DFT results

According to HISS, defect complex of an oxygen vacancy and an added nitrogen atom near the a-Al2O3/a-InGa3Zn2O8 heterointerface (5.2 Å into the amorphous Al2O3 from interface 1) (remark: one site in one model; shallow levels aren't counted) has a stable charge with the Fermi level at the VBM of amorphous InGa3Zn2O8 of 3 e and a stable charge with the Fermi level at the CBM of amorphous InGa3Zn2O8 of -1 e.